Calculated properties

| formula | symmetry | functional | static index of refraction (electronic only) | electronic contribution to the dielectric constant | index of refraction at 589 nm | long-wavelength refractive-index anisotropy | birefringence at a wavelength of 589 nm | Abbe no. |
|---|---|---|---|---|---|---|---|---|
| Ba2ScNpO6 | C2/m | r²SCAN shifted to the HSE06 gap | 2.03 | 4.10 | 2.07 | 0.018 | 0.023 | 29 |